First-principles data

Pb2SnTiS6 (lead tin titanium sulfide) (Pmm2)
functional: DFT-LDA
remark: doubtful: it includes the strain energy of another functional's geometry
E_f: -0.65 eV atom⁻¹